Computed values

According to r2SCAN, Gd4Mo4O11 (Pbam, #55) has a ρ_calc of 8.02 g/cm3, a decomposition energy (negative if stable) of -43 meV per atom and a cohesive energy Ec of 6.57 eV/atom.
At the r2SCAN level, SrGaAlSe4 (P4/nbm) shows a ρ_calc of 4.38 g/cm3, a decomposition energy (negative if stable) of 8 meV per atom and a cohesive energy Ec of 3.97 eV/atom.